First-principles data

CCSD(T)//ωB97X-D3(BJ) gives the gas-phase dissociative electron attachment e⁻ + GeMe3(NCO) → GeMe3⁻ + NCO (remark: not checked against measurements) a thermochemical threshold energy at 0 K of 3.36 eV. PBE0-D3(BJ)//ωB97X-D3(BJ) gives the gas-phase dissociative electron attachment e⁻ + LaCl2(NHtBu) → LaCl(NHtBu) + Cl⁻ (remark: not checked against measurements) a thermochemical threshold energy at 0 K of 1.75 eV. r2SCAN-D4//ωB97X-D3(BJ) predicts that the gas-phase ion-pair formation e⁻ + BCl2(NMe2) → BCl2⁻ + NMe2⁺ (rearranged) + e⁻ (remark: not checked against measurements) has a thermochemical threshold energy at 0 K of 9.86 eV. r2SCAN-D4//ωB97X-D3(BJ) predicts that the THF⁺ + TiCl4 + 2 e⁻ channel of gas-phase electron-impact ionization of TiCl4(thf) (thf: tetrahydrofuran) (remark: not checked against measurements) has a thermochemical threshold energy at 0 K of 9.49 eV. ωB97M-V//ωB97X-D3(BJ) predicts that the gas-phase dissociative electron attachment e⁻ + SePh2 → SePh + Ph⁻ (remark: not checked against measurements) has a thermochemical threshold energy at 0 K of 1.92 eV. r2SCAN-D4//ωB97X-D3(BJ) gives the gas-phase dissociative electron attachment e⁻ + SeMe(OtBu) → Se(OtBu)⁻ + CH3 (remark: not checked against measurements) a thermochemical threshold energy at 0 K of 0.60 eV. PBE0-D3(BJ)//ωB97X-D3(BJ) predicts that the gas-phase ion-pair formation e⁻ + HfCl2(NMe2) → HfCl2⁻ + NMe2⁺ (rearranged) + e⁻ (remark: not checked against measurements) has a thermochemical threshold energy at 0 K of 8.71 eV. CCSD(T)//ωB97X-D3(BJ) predicts that the gas-phase dissociative ionization e⁻ + FeCp(OH) → FeCp⁺ + OH + 2 e⁻ (remark: not checked against measurements) has a thermochemical threshold energy at 0 K of 11.30 eV. PBE0-D3(BJ)//ωB97X-D3(BJ) predicts that the gas-phase dissociative electron attachment e⁻ + ZrCl3(dmae) → ZrCl3⁻ + dmae (dmae: 2-dimethylaminoethoxo) (remark: not checked against measurements; a ground state's spin is unsure) has a thermochemical threshold energy at 0 K of 4.04 eV. r2SCAN-D4//ωB97X-D3(BJ) gives the gas-phase dissociative electron attachment e⁻ + Cr(CO)4(CNMe) → Cr(CO)3(CNMe)⁻ + CO (CNMe: methyl isocyanide) (remark: not checked against measurements) a thermochemical threshold energy at 0 K of 0.24 eV. PBE0-D3(BJ)//ωB97X-D3(BJ) gives the gas-phase dissociative ionization e⁻ + Co(CO)(NO)(PMe3) → Co(CO)(NO)⁺ + PMe3 + 2 e⁻ (remark: not checked against measurements) a thermochemical threshold energy at 0 K of 9.12 eV. PBE0-D3(BJ)//ωB97X-D3(BJ) gives the gas-phase dissociative ionization e⁻ + ZnMe(NMe2) → ZnMe + NMe2⁺ (rearranged) + 2 e⁻ (remark: not checked against measurements) a thermochemical threshold energy at 0 K of 8.69 eV. ωB97M-V//ωB97X-D3(BJ) gives the gas-phase dissociative ionization e⁻ + SeMe(OtBu) → SeMe⁺ + OtBu + 2 e⁻ (remark: not checked against measurements) a thermochemical threshold energy at 0 K of 11.10 eV. PBE0-D3(BJ)//ωB97X-D3(BJ) gives the gas-phase dissociative ionization e⁻ + GaCl2(hmds) → GaCl(hmds)⁺ + Cl + 2 e⁻ (hmds: bis(trimethylsilyl)amido) (remark: not checked against measurements) a thermochemical threshold energy at 0 K of 10.71 eV. B2GP-PLYP-D3(BJ)//ωB97X-D3(BJ) predicts that the gas-phase dissociative ionization ZrCl3(hfac) + e⁻ → ZrCl3 + hfac⁺ (rearranged) + 2 e⁻ (hfac: hexafluoroacetylacetonato) (remark: not checked against measurements) has a thermochemical threshold energy at 0 K of 15.33 eV. B2GP-PLYP-D3(BJ)//ωB97X-D3(BJ) predicts that the gas-phase ion-pair formation e⁻ + FeCpMe(CO)2 → FeMe(CO)2⁺ + Cp⁻ + e⁻ (remark: not checked against measurements; a ground state's spin is unsure) has a thermochemical threshold energy at 0 K of 9.95 eV.